| Crystal | Symmetry | Case | Method | Remark | Workfunction [eV] |
|---|---|---|---|---|---|
| NiPS3 | C2/m | sheet, 1 layer | PBE+D3(BJ) | not the ground state | 5.18 |